Task: estimate the optB86b-vdW result for As2TeSeS [P21/c].
Answer: volume per atom 26.2 Å³/atom

Task: estimate the DFT-r2SCAN result for BeAlO(PO4) [Pnma, #62].
Answer: ρ 3.23 g/cm³, E_compound − E_competing phases 31 meV atom⁻¹ and cohesive energy of the solid 5.98 eV atom⁻¹

Q: What does DFT-r2SCAN give for Ti2TcAl [Fm-3m, #225]?
A: The bulk modulus B is 170 GPa.

Task: estimate the r²SCAN+U result for Ni3CoFeRuO8 [R3m].
Answer: magnetic moment per atom 0.00 μB/atom

Task: estimate the r²SCAN+U+rVV10 result for SmCu3ScTc3O12 [R-3].
Answer: volume per atom 10.7 Å³/atom

Q: What does DFT-r2SCAN give for Zn2In2NbN5 [Cmc21, #36]?
A: The E_f is -0.17 eV atom⁻¹.

Task: estimate the DFT-r2SCAN result for MgB2O4 [Cmce, #64].
Answer: ρ 3.32 g/cm³, E_compound − E_competing phases 133 meV atom⁻¹ and cohesive energy of the solid 6.26 eV atom⁻¹

Task: estimate the DFT-r2SCAN result for BaBe5P4 [I-4, #82].
Answer: E_f -0.57 eV atom⁻¹